Calculated properties

| crystal | space group | system | functional | result |
|---|---|---|---|---|
| inverse Heusler CoFe2Ge | - | Si substitutional on Ge, 1 in 8 | PBEsol+DMFT | largest lasting moment of a d shell in the paramagnet 2.510 μB; largest instantaneous moment of a d shell 2.719 μB |
| MoPt4Ni3 | C2/m | - | PBEsol+DMFT | largest lasting moment of a d shell in the paramagnet 0.336 μB; largest instantaneous moment of a d shell 1.800 μB |
| CoNi4 | I4/m | (001) surface, 6.9 Å film | PBEsol+DMFT | largest lasting moment of a d shell in the paramagnet 1.792 μB; largest instantaneous moment of a d shell 1.925 μB |
| FeMnSi2 | P21, No. 4 | (100) slab, 4.4 Å film | PBEsol+DMFT | largest lasting moment of a d shell in the paramagnet 2.872 μB; largest instantaneous moment of a d shell 3.143 μB |
| BiNiLaBaO6 | Cm, No. 8 | neutral Bi-on-La antisite, 40-atom cell | PBEsol+DMFT | largest lasting moment of a d shell in the paramagnet 0.227 μB; largest instantaneous moment of a d shell 1.275 μB |
| NbZrTe4 | P-3m1, No. 164 | - | PBEsol+DMFT | largest lasting moment of a d shell in the paramagnet 0.323 μB; largest instantaneous moment of a d shell 1.806 μB |
| CaLa2CrO6 | R-3 | - | PBEsol+DMFT | largest lasting moment of a d shell in the paramagnet 1.950 μB; largest instantaneous moment of a d shell 2.284 μB |
| Ni5Mn | P-62m, No. 189 | - | PBEsol+DMFT | largest lasting moment of a d shell in the paramagnet 3.512 μB; largest instantaneous moment of a d shell 3.679 μB |
| Ir3Cr | Pm-3m, No. 221 | - | PBEsol+DMFT | largest lasting moment of a d shell in the paramagnet 0.996 μB; largest instantaneous moment of a d shell 2.251 μB |
| Au2Nb | I4/mmm, No. 139 | (001) slab, 6.0 Å film | PBEsol+DMFT | largest lasting moment of a d shell in the paramagnet 0.278 μB; largest instantaneous moment of a d shell 1.771 μB; mass enhancement of the quasiparticles 1.116 |
| layered perovskite distrontium ruthenate | I4/mmm, No. 139 | Y substitutional on Ru, 1 in 5 | PBEsol+DMFT | largest lasting moment of a d shell in the paramagnet 1.299 μB; largest instantaneous moment of a d shell 1.951 μB |
| Pd2NiSb6 | P-31m | (10-10) surface, 5.7 Å film | PBEsol+DMFT | largest lasting moment of a d shell in the paramagnet 0.042 μB; largest instantaneous moment of a d shell 0.967 μB; mass enhancement of the quasiparticles 1.024 |
| Co3FeSc2 | P63/mmc, No. 194 | (10-10) slab, 8.4 Å film | PBEsol+DMFT | largest lasting moment of a d shell in the paramagnet 1.258 μB; largest instantaneous moment of a d shell 2.113 μB; mass enhancement of the quasiparticles 2.024 |
| Co2Ni2Cu3 | R-3m | Pt substituting for Ni, 25% Pt | PBEsol+DMFT | largest lasting moment of a d shell in the paramagnet 1.089 μB; largest instantaneous moment of a d shell 1.690 μB |
| cubic perovskite SrFeO3 | Pm-3m | La substituting for Sr, 1 in 7 | PBEsol+DMFT | largest lasting moment of a d shell in the paramagnet 3.818 μB; largest instantaneous moment of a d shell 3.970 μB |
| Mn2AlO6 | - | (10-10) film, about 8 Å thick (on the ordered crystal's own axes), with Cr for the outermost Mn | PBEsol+DMFT | largest lasting moment of a d shell in the paramagnet 2.378 μB; largest instantaneous moment of a d shell 2.690 μB |
| Fe2Se3 | R-3c | - | PBEsol+DMFT | largest lasting moment of a d shell in the paramagnet 0.346 μB; largest instantaneous moment of a d shell 1.685 μB; mass enhancement of the quasiparticles 1.450 |
| Co8Mn3Si5 | Pm-3m, No. 221 | neutral Co monovacancy, 32-atom cell | PBEsol+DMFT | largest lasting moment of a d shell in the paramagnet 3.396 μB; largest instantaneous moment of a d shell 3.575 μB |
| wurtzite CdSe | P63mc | Ti substituting for Cd, 12.5% Ti | PBEsol+DMFT | largest lasting moment of a d shell in the paramagnet 1.940 μB; largest instantaneous moment of a d shell 2.118 μB |
| indium vanadate-V | - | - | PBEsol+DMFT | largest lasting moment of a d shell in the paramagnet 0.036 μB; largest instantaneous moment of a d shell 1.454 μB |
| MoLa2O6 | I41/acd, No. 142 | Cu substitutional on Mo, 1 in 4 | PBEsol+DMFT | largest lasting moment of a d shell in the paramagnet 0.015 μB; largest instantaneous moment of a d shell 0.684 μB |
| VMo2WTe8 | Pmm2, No. 25 | - | PBEsol+DMFT | largest lasting moment of a d shell in the paramagnet 0.662 μB; largest instantaneous moment of a d shell 1.994 μB |
| RhMnP | P31m, No. 157 | Cu substitutional on Rh, 1 in 9 | PBEsol+DMFT | largest lasting moment of a d shell in the paramagnet 3.077 μB; largest instantaneous moment of a d shell 3.330 μB |
| ZrCr2S4 | C2/m, No. 12 | (001) slab, 5.4 Å film | PBEsol+DMFT | largest lasting moment of a d shell in the paramagnet 2.691 μB; largest instantaneous moment of a d shell 3.084 μB |